Computed values

| Crystal | Symmetry | Case | Functional | Remark | Result |
|---|---|---|---|---|---|
| unsupported 8-cation-layer ZrO2 (110) slab cleaved from the monoclinic P21/c phase | - | at -1.5% biaxial strain, bare | r²SCAN+rVV10 | the same calculation in HSE06 missed its lab check; the k-mesh can miss a band edge | ionisation potential from the bulk valence band maximum averaged over the two faces 6.19 eV |
| loss of one Cl atom from adsorbed SiClCH3 to the Mo(110) surface, leaving SiCH3* and Cl* | - | - | harmonic transition-state theory on r²SCAN+rVV10//rev-vdW-DF2 | the same calculation in rev-vdW-DF2 missed its lab check on barriers; the saddle is mainly another motion than the bond's breaking | 200 °C forward rate constant, log10(k/s⁻¹) 12.2; 300 °C forward rate constant, log10(k/s⁻¹) 12.3; 400 °C forward rate constant, log10(k/s⁻¹) 12.3; log10 kb (s⁻¹ per site, unit coverages) at 300 °C -3.5 |
| Ga-doped wurtzite Al0.75Sc0.25N with Ga on 16.7% of cation sites | - | (0001) film at +2% biaxial strain, one quasi-random Al28Sc12Ga8N48 cell, lowest unconstrained path found for polarization reversal in 48 formula units | GGA-PBEsol | not checked against measurements | polarization reversal barrier 60.5 meV per formula unit |
| (101) surface of α-cristobalite SiO2 with a single-silanol density of 4.9 nm⁻² | - | Mg atom (in Cl3HfMgO; bonded to O, and to 4 O of the surface) of the adsorbed product of the step Mg-O-H* + HfCl4 → Mg-O-HfCl3* + HCl (earlier: MgCp2 binds at O-H and loses Cp as CpH, then H2O replaces the grafted group's Cp with OH, releasing CpH), coverage 0.61 per nm² | r²SCAN ΔSCF on r²SCAN+rVV10 geometries | not checked against measurements; the product may have lower forms | core-level Mg 2p3/2 binding-energy shift (relative to Mg bonded to 10 C in gaseous MgCp2) -0.18 eV; initial-state part of the Mg 2p3/2 shift (relative to Mg bonded to 10 C in gaseous MgCp2) -0.03 eV; final-state (screening) part of the Mg 2p3/2 shift (relative to Mg bonded to 10 C in gaseous MgCp2) -0.15 eV |
| CHC* → CH* + C* on N-precovered Ru(0001) (3.9 N/nm²) | - | 1.02 nm² cell | harmonic transition-state theory on optB88-vdW//rev-vdW-DF2 | the same calculation in rev-vdW-DF2 missed its lab check on clean surfaces' barriers; the layer rearranges into a higher form than its reference, and a lower one may exist; the search may have missed a lower arrangement of the layer | 200 °C forward rate constant, log10(k/s⁻¹) 0.4; 300 °C forward rate constant, log10(k/s⁻¹) 2.6; 400 °C forward rate constant, log10(k/s⁻¹) 4.1; log10 kb (s⁻¹ per site, unit coverages) at 300 °C 5.3 |
| gaseous RhF(NH2) | - | name: amidofluororhodium | ωB97X-D3(BJ) | a ground state's spin is unsure | interatomic distance d(Rh-F) 1.884 angstrom; interatomic distance d(Rh-N) 1.912 angstrom; ∠F–Rh–N 172 degrees |
| unsupported 5-cation-layer HfO2 (-111) slab cleaved from the monoclinic P21/c phase | - | at +3% biaxial strain, bare | one-shot HSE06 on r²SCAN+rVV10 orbitals and geometries | not checked against measurements | surface formation energy (mean of both faces, relative to the equally strained crystal) 1.27 J/m^2; energy relative to the unstrained bulk monoclinic (P21/c) phase 431.7 meV per cation; energy of the equally strained parent crystal relative to the unstrained bulk monoclinic (P21/c) phase 66.4 meV per cation |
| an O vacancy with added H near the interface of amorphous HfO2 on amorphous In3GaZn2O8 | - | 0.1 Å into the amorphous HfO2 from interface 1 | TASK | one site in one model; one charge is only metastable; the glass itself may hold the carrier; the passivant doesn't stay bonded at the defect; includes a wider rearrangement of the stack; the same calculation in HSE06 missed its lab check | thermodynamic transition level ε(+3/+2) relative to the valence band maximum of amorphous In3GaZn2O8 2.54 eV |
| amorphous InGaZnO4 | - | O atom (neighbours Ga at 1.83 Å (which has 4 O), Zn at 1.89 Å (4 O), Zn at 2.05 Å (5 O)), defect-free, quenched sample 6, 1 eV broadening, energy scale calibrated to ZnO's measured peak | r²SCAN with a full core hole | not checked against measurements; a learned potential made the glass | O K-edge XANES peak height (absolute cross section, peak 1 of 2) 0.95 Mb; σ_peak (O K-edge, 2nd of 2 peaks) 0.89 Mb |
| molybdenite (MoS2) | P63/mmc | hydrogen interstitial (H_i) | r²SCAN+rVV10 with HSE06 band edges | a charge may not be stable; not checked against measurements | zero-phonon line energy E_ZPL for capture of a hole by the defect with charge 0 0.99 eV; relaxation energy for hole capture in charge state 0 0.54 eV; mean phonon energy ħω for hole capture at q = 0 44 meV; lower bound to the Huang-Rhys S factor for hole capture at a centre in charge state 0 12.3; classical NMP hole-capture barrier (initial charge state 0) 0.09 eV; emission bandwidth at 300 K for hole capture by a center of charge 0 0.44 eV |
| AlN | - | phosphorus at the aluminum position (PAl), neutral | HSE | - | on-site force constant of P along the softest direction 19.9 eV/Å²; on-site IFC of P (intermediate axis) 19.9 eV/Å²; on-site spring constant k_max of phosphorus in the direction of greatest stiffness 27.0 eV/Å² |
| TaSi2 | P6222 | sodium diffusing interstitially | RPBE on r²SCAN geometries | not checked against measurements | activation energy for migration in the [001] direction 0.66 eV; migration barrier in all three dimensions 1.37 eV; formation energy of the highest transition state for Na migration, referenced to bulk Na 7.39 eV |
| Al(N(CH3)3) adsorbed on Al-terminated γ-TiAl(110) | - | - | optB88-vdW//rev-vdW-DF2 | the same calculation in rev-vdW-DF2 missed its lab check | formation energy referenced to solid Al and gas-phase CH4, NH3 and H2 1.47 eV |
| unimolecular gas-phase decomposition of AlCl3(OH2) to AlCl3 + H2O | - | - | B2GP-PLYP-D3(BJ)//ωB97X-D3(BJ) | not checked against measurements | bond dissociation energy D_0 1.11 eV |
| TiC | Fm-3m | Cu migration by the vacancy mechanism, on C's site, paired with a vacancy of C | r²SCAN | not checked against measurements | vacancy–solute binding energy, positive for attraction 0.10 eV |
| H-terminated Si(111) (apart from the reaction site) | - | band of the Si-Si stretch of SiH bonded to two Cl and Si (mixed with the motion of the slab's own bonds; symmetric Si-Cl stretch of Cl bonded to Si; one mode per cell) at the reacting site after the step SiH2Cl2(g) → SiHCl2* + H* (at two neighbouring top atoms (bare Si and bare Si)), 1.2 nm² cell | r²SCAN+rVV10 | the product may have lower forms; less sure, as it couples to atoms that were held | harmonic wavenumber 432 cm⁻¹; harmonic frequency with H replaced by D 426 cm⁻¹ |